Simulation summary

crystal; symmetry; system; theory; remark; result
bare NiSi (010) substrate (Pnma axes, b < a, c); -; "surface Ni atom (bonded to 4 Si, and to N of the adsorbate; 0.4 Å above the adsorbate-free surface's top heavy atom) beside reacted N2O (split into N2 (on Ni) and O (on Si)), coverage = 0.89/nm2"; PBEsol ΔSCF on r2SCAN+rVV10 geometries; "its lab check passed, but had no case like this; the thin slab distorts; the surface is metastable, as it has a lower form; other products may be lower"; Ni 2p3/2 core-level shift with respect to the substrate line -0.58 eV
sublimation of Mo₂Cl₁₀; -; 4 formula units per primitive unit cell of the Pnma molecular crystal; rev-vdW-DF2; "this method missed its lab check on differences between like compounds; probably too high, as the crystal has no thermal expansion or disorder; the crystal's vibrations may need more k-points; the crystal's electronic state is unsure"; ΔS_subl (T = 298 K, P = 1 bar) 206 J/(mol K)
NbI₄(ads) → NbI₃(ads) + I(ads) on Si-terminated NbSi₂(101̄2); -; -; RPBE//rev-vdW-DF2; "this method puts whole depositions too far uphill; the surface itself rearranges"; reaction energy for separately adsorbed reactants and products -0.63 eV
bare Mo(110) surface; -; "W atom (in F5W; bonded to 5 F, and to 2 Mo of the surface) of the adsorbed product of the step WF6 → WF5* + F*, coverage = 0.89/nm2"; RPBE ΔSCF on r2SCAN+rVV10 geometries; "its lab check passed, but had no case like this; its calibration, in a metal, may not carry over; the product may have lower forms; less sure for a transition metal in a compound"; W 4f7/2 BE (vs. E_F, one-point calibration to experiment) 32.81 eV
carborundum (SiC); P6₃mc; two-layer Shockley-type stacking fault with the Zhdanov sequence (6,2) on (0001), 4H structure, Zhdanov numbers read going to the Si-terminated face, 2×10²⁰ valence-band holes per cubic centimetre; PBEsol on r2SCAN geometries; not checked against measurements; planar fault energy 20.5 mJ/m²
(111) face of silicon with all top-layer atoms singly terminated by CH₃; -; etch step (*Si)3Si(CH3) + HF(g) + H2O(g) → (*Si)2SiF(CH3) + *SiH + H2O(g) (HF breaking the Si-Si back bond, with H2O as the proton's relay), 1.15 nm² supercell; HSE06-D3(BJ)//r2SCAN+rVV10 with a CCSD(T) cluster correction; r2SCAN+rVV10 missed its lab check on barriers; "activation barrier relative to the adsorbed reactants 3.57 eV; ΔE_TS vs. isolated reactants 3.01 eV; activation energy of the reverse reaction starting from the adsorbed products 2.97 eV"
H-transfer step from adsorbed CH₂C(CH)O to the Ru(101̄5) surface, CH₂C(CH)O* → CHC(CH)O* + H*; -; -; rev-vdW-DF2; not checked against measurements; reaction energy for separately adsorbed reactants and products 0.04 eV
Cl_S + V_S (same atomic plane) in a free-standing 2H-MoS₂ ML; -; -; rev-vdW-DF2; not checked against measurements; binding energy of the complex (neutral defects, positive = bound) 0.52 eV
gas-phase reaction SiH3(OSiMe3) → SiH2 + SiMe3(OH); -; -; ωB97M(2)//PBE0-D3(BJ); not checked against measurements; one-step activation enthalpy at 298 K 336.5 kJ/mol
the hcp Ru(0001) / 7.2 Cl atoms per nm² / CsCl-type RuAl(110) junction; -; listed from the bottom up, matched at 15:8 surface cells, strained by up to 2%, close-packed rows parallel; DFT-r2SCAN; "this method missed its lab check; an idealized interface; the parted faces rebuild; it has moments that may be an artifact; a lower structure may exist"; lowest work of separation over all cuts 1.89 J m-2
formation of the SiCl⁻ product ion from gas-phase Si(SiH₃)Cl⁻ by SiH₃ loss; -; -; ωB97M-V//ωB97X-D3(BJ); not checked against measurements; 0 K dissociation energy 2.92 eV
GaLaNi; P2₁/c; relaxed using the r2SCAN functional, a the shortest axis and c the longest; r2SCAN + Boltzmann transport with a constant mean free path; not checked against measurements; "orbital MR (B ⊥ I, Bλ = 100 T nm, three-axis average) 2.9 %; orbital MR (B ⊥ I, Bλ = 1000 T nm, three-axis average) 79 %; orbital magnetoresistance with field parallel to current (average of three axes, B times mean free path = 100 T nm) 1.3 %; orbital magnetoresistance with field parallel to current (average of three axes, B times mean free path = 1000 T nm) 22 %"
amorphous InGaZnO₄ with one O atom replaced by F; -; charge -1, as a fluoride ion, with two electrons trapped near it, with F bonded to Ga at 1.97 Å, Zn at 2.20 Å, In at 2.27 Å; DFT-r2SCAN; "a learned potential made the glass; in a larger cell the conduction band may take its electrons"; "highest harmonic wavenumber of the defect with the host atoms frozen 354 1/cm; net atomic charge of that F from Bader analysis -0.81 e"
wurtzite AlN; P63mc; interstitial Zn, charge +2, no free-carrier scattering, averaged over directions; HSE06 (partly with r2SCAN force constants) + T-matrix and Boltzmann transport; "the same calculation in r2SCAN missed its lab check on dopants that give free carriers; the defect's scattering is probably a little low"; "critical defect concentration for a 10% drop in κ_L at 300 K 2.9e+18 per cm³; critical defect concentration for a 50% drop in κ_L at 300 K 4.4e+19 per cm³"
wurtzite gallium mononitride; -; Co interstitial, charge +2, spin 3/2, about C3v symmetry, nucleus: Co with 3 N at 2.04 Å and 6 Ga at 2.32 to 2.58 Å, part of the defect and with the most spin; r2SCAN on HSE06 geometries; -; spin-up minus spin-down electron count in the atom's Voronoi cell 2.392 electrons
V_O–2H complex near the interface of a-HfO₂ on a-In₂O₃; -; 0.0 Å deep in a-HfO₂, measured from interface 1; HISS; "one site in one model; a lower structure may be missing; the passivant doesn't stay bonded at the defect; a nearby site is lower; a lower state of another sort isn't counted; its depth differs with its charge; not checked against measurements"; "energy required to remove 2 H as free atoms, with E_F at the VBM of amorphous In₂O₃ 11.32 eV; binding energy of 2 H relative to free atoms (positive = bound), with the Fermi level at midgap of amorphous In₂O₃ 8.36 eV"
reactant complex (RC) for the ligand-exchange reaction IrF₆ + SiH₃N(CH₃)₂ → Ir(N(CH₃)₂)F₅ + SiH₃F in the gas phase; -; spin multiplicity 4; ωB97X-D3(BJ); -; "Ir–F separation for the bond that undergoes scission in the reaction 1.96 Å; Ir-F Mayer bond order (bond broken by the reaction) 0.56; Si–N separation for the bond that undergoes scission in the reaction 1.83 Å; Si-N Mayer bond order (bond broken by the reaction) 0.80; d(Ir–N) for the bond formed by the reaction 3.66 Å; MBO of the Ir–N bond that forms in the reaction 0.00"
an adatom of Cu on free-standing monolayer phosphorene; -; -; DFT-HSE06; not checked against measurements; E_f(q = 0), μ_Cu = μ(fcc Cu) 1.41 eV
amorphous In-Zn oxide (In:Zn = 1:1); -; "O atom (bonded to 2 In and 2 Zn; 3.52 Å from the defect) at interstitial H (charge -1; as a hydroxyl; nearest metals Zn at 2.0 Å, In at 2.4 Å, In at 2.7 Å, In at 2.7 Å and In at 3.0 Å)"; DFT-r2SCAN; "such values missed their lab check; a learned potential made the glass; metals trap two of the electrons, and in HSE06 such forms are almost never as stable as charge +1"; "oxygen-17 quadrupolar coupling C_Q -1.91 MHz; EFG asymmetry parameter η 0.80"
gas-phase reaction Zn(nBu)Cl → ZnHCl + C4H8; -; C4H8: 1-butene; transition-state theory on ωB97M-V//PBE0-D3(BJ); not checked against measurements; "log10 of the first-order rate coefficient at the high-pressure limit, in s⁻¹, at 200 °C -9.7; log10 of the first-order rate coefficient at the high-pressure limit, in s⁻¹, at 300 °C -5.7; log10 of the first-order rate coefficient at the high-pressure limit, in s⁻¹, at 400 °C -2.9"
gaseous Ta(O)Me2; -; name: dimethyloxotantalum; B2GP-PLYP-D3(BJ)//ωB97X-D3(BJ); not checked against measurements; "vertical ionisation energy (VIE) 7.67 eV; adiabatic ionization energy 7.18 eV; vertical electron affinity 0.88 eV; adiabatic electron affinity E_ea 1.07 eV; VDE of the anion 1.19 eV"
am-Ga₂O₃; -; "O atom (bonded to 3 Ga; 2.65 Å from the defect) at interstitial H (charge -1; as H on metal; nearest metals Ga at 1.6 Å, Ga at 2.0 Å, Ga at 2.7 Å, Ga at 2.8 Å and Ga at 3.2 Å)"; DFT-r2SCAN; "such values missed their lab check; a learned potential made the glass; usually not the lowest form at this charge"; "oxygen-17 quadrupolar coupling C_Q 5.37 MHz; EFG asymmetry parameter η 0.12"
substitutional N on the O site in amorphous In-Zn-O (In:Zn = 2:1); -; In–O bond distances of 2.09, 2.09 and 2.12 Å at this oxygen site before the defect is introduced; HISS; "a learned potential made the glass; not checked against measurements, and a related check on crystals missed; one site in one model; includes a lasting rearrangement of the glass"; "charge-state transition level (-/+) under the CBM 0.27 eV; charge-state transition level (-/+) referenced to the VBM 2.47 eV"
Ti(C₂H₅)Cl₃ adsorbed on the Al-terminated Al₃Ti(110) surface; -; -; rev-vdW-DF2; -; "nearest-neighbor distance from adsorbate Ti to surface Ti 2.74 Å; shortest adsorbate-to-substrate Ti–Al bond distance 2.77 Å; shortest adsorbate-to-substrate C–Al bond distance 2.16 Å; shortest adsorbate-to-substrate Cl–Al bond distance 2.34 Å; intra-adsorbate Ti–C bond length 2.39 Å; intra-adsorbate Ti–H bond length 2.09 Å"